DFT results

r²SCAN predicts that Cl substituting for Cu at the Σ5 (310)[001] symmetric tilt grain boundary in θ-CuAl2 (substituting for Cu on the boundary plane, one solute atom per 0.91 nm²) (remark: not checked against measurements; the solute relaxes over 1 Å off that site) has an impurity segregation energy with respect to a substitutional lattice site in bulk CuAl2 (negative if bound) of -0.33 eV.

PBEsol + a Boltzmann size-effect model gives hexagonal vanadium disilicide (Fuchs–Sondheimer p = 0, no grain-boundary scattering, averaged over orientations) (remark: not checked against measurements; its bulk resistivity comes from a calculation that missed its lab check) a thin-film resistivity at 295 K and 5 nm thickness of 69.0 μΩ cm, a thin-film resistivity at 295 K and 10 nm thickness of 59.8 μΩ cm, a thin-film resistivity at 295 K and 20 nm thickness of 55.3 μΩ cm and a thin-film resistivity at 295 K and 50 nm thickness of 52.7 μΩ cm.

HSE06 predicts that Cu on the Hf site (Cu_Hf) in ordered Hf0.5Zr0.5O2 in Pc (total magnetic moment 3 μB for q = 0 and 2 μB for q = -1) (remark: the same atoms are lower as another defect; the spin is unsure; such values missed their lab check) has an emission FWHM at 0 K for electron capture in charge state 0 of 0.49 eV.

RPBE//r2SCAN+rVV10 gives the reaction Al* + 3 F* + 2 CH3CN(g) → Al vacancy + AlF3(CH3CN)2(g) at a top Al atom (originally bonded to 3 O and 3 F) on fluorinated α-Al2O3(0001) with 15.3 F/nm² (1.37 nm² surface cell) (remark: not checked against measurements) a net reaction energy per atom removed of 1.13 eV.

r²SCAN gives regular Zn–O bond near the interface between amorphous InGa3Zn2O8 and amorphous Al2O3 on top of it (0.5 Å into the amorphous InGa3Zn2O8 from interface 2, total charge 0, reaction: among the atoms of Zn-O + H2O, a step that breaks O-Al, Al-O and O-H and forms In-O, O-Al and O-H) (remark: one path at one site in one model; not checked against measurements) an energy of the initial state with respect to the neutral site plus free H2O of 0.03 eV and a final-state energy, E_FS, with the bare neutral site and H2O in the gas phase as the energy zero of 0.25 eV.

LAK with a full core hole on r2SCAN geometries predicts that an O atom (neighbours Zn at 1.94 Å (which has 5 O), Zn at 1.99 Å (4 O), Zn at 2.00 Å (4 O), Zn at 2.01 Å (4 O)) in amorphous In-Zn oxide (In:Zn = 1:3) (defect-free, quenched sample 3, 1 eV broadening, energy scale calibrated to ZnO's measured peak) (remark: such values missed their lab check; a learned potential made the glass) has an onset energy of the oxygen K-edge NEXAFS spectrum at the 0.25 Mb level of 532.23 eV, a spectral centroid E_c of the oxygen K-edge absorption in the range 528 to 548 eV of 538.37 eV, an energy of the 1st of 3 peaks in the oxygen K-edge X-ray absorption spectrum of 534.8 eV, an O K-edge NEXAFS peak energy (2nd peak out of 3) of 536.1 eV and an energy position of peak 3 of 3 in the O K-edge absorption spectrum of 543.2 eV.

r2SCAN+rVV10 on rescaled rev-vdW-DF2 geometries predicts that one antimony atom replacing titanium at a lattice site 4.2 Å below the terminating aluminum layer of the gamma-phase TiAl (110) surface (indexed on the four-atom unit cell) (remark: the same calculation in rev-vdW-DF2 missed its lab check on pure metals; the slab may have a lower magnetic state) has a substitution energy E_sub with SbH3 gas minus 3/2 H2 as the Sb reservoir and solid Ti as the Ti reservoir of -0.34 eV.

r²SCAN gives F on O's site next to F on O's site in alpha-quartz SiO2 in P3221 (in its lowest form at each charge) (remark: the pair may not be bound; not checked against measurements) a lowest eigenvalue of the elastic dipole tensor in charge state +2, with the Fermi level at the VBM (positive for lattice expansion) of -7.1 eV, a middle principal elastic dipole moment at charge +2, Fermi level at VBM (sign convention: positive expands the crystal) of -2.9 eV and a most positive principal value of the elastic dipole tensor for charge state +2, Fermi level pinned at the VBM (positive for an expansive defect) of 2.6 eV.

PBE0-D3(BJ) gives the gas-phase reaction Hf(OEt)4 → Hf(OEt)3 + OEt a Hf-O bond distance to the departing ligand in the reactant complex of 1.918 Å, a summed Wiberg-Mayer bond order to the departing ligand of 0.96, a relaxed force constant of the dissociating bond of 390 N/m, a q_Bader(leaving ligand) in the reactant of -0.67 e and an electronic dissociation energy to unrelaxed fragments of 505 kJ mol⁻¹.

r2SCAN+rVV10 predicts that the reaction Si-H + H2 → Si-H + H2 of one molecule with one Si-H bond in hydrogenated a-SiCN containing 39 atom % H (Si36N22C28H54 supercell) (local environment of one typical 1.5 Å bond: 1 H, 1 N and 2 C around the attacked Si, 1 Si on the leaving H) (remark: the glass is a bond-switching model; other bonds change too) has a zero-point energy correction to the transition-state energy relative to the free gas and the empty glass of 0.08 eV.

RPBE//r2SCAN+rVV10 gives the reaction Cl* + H* → HCl(g) (recombinative desorption) at the two atoms of one dimer (Si-Cl and Si-H) on otherwise clean Si(001)-2×1 with in-plane strain ε∥ = +1.5% (2.44 nm² surface cell) (remark: not checked against measurements) an energy of reaction to the separated products of 2.36 eV, a ΔE(ads. products), pre-desorption reaction energy of 2.42 eV and a ΔE_des of the gaseous product of -0.06 eV.

a collision-limit estimate on CCSD(T)//PBE0-D3(BJ) predicts that the gas-phase reaction Ru(CO)4(SMe2) → Ru(CO)4 + Me2S (remark: not checked against measurements) has a log10 of an upper bound on the high-pressure rate constant in s⁻¹ at 200 °C of 7.0, a log10 of an upper bound on the high-pressure rate constant in s⁻¹ at 300 °C of 9.0 and a log10 of an upper bound on the high-pressure rate constant in s⁻¹ at 400 °C of 10.5.